Ba3Ti2SnO9 [Cmm2], -1.2% uniaxial strain along [010] by RPBE → volume 14.3 Å^3/atom